First-principles data

Bi$_{4}$KF$_{13}$ [I-4] was studied in r2SCAN, where its energy above the hull (EAH) equals 0.0 meV/atom, its cohesive energy equals 3.88 eV atom⁻¹, its crystal density equals 7.18 g/cm³ and its formation energy per atom including spin-orbit coupling equals -2.554 eV atom⁻¹.
AgSO$_{4}$ [I-4] was studied in r2SCAN, where its bulk modulus K equals 30 GPa.